According to HSE06 hybrid DFT, W on Ga's site with added F near the interface of amorphous SiO2 on amorphous InGaZnO4 (model 2) (4.0 Å into the amorphous InGaZnO4 from interface 1) (remark: one site in one model; includes a wider rearrangement of the stack; an unsure charge correction; not checked against measurements) has an E$_{B}$, positive when bound, relative to interstitial F 7.0 Å deep in amorphous InGaZnO$_{4}$, E$_{F}$ = E$_{VBM}$ of amorphous InGaZnO$_{4}$ of 0.94 eV.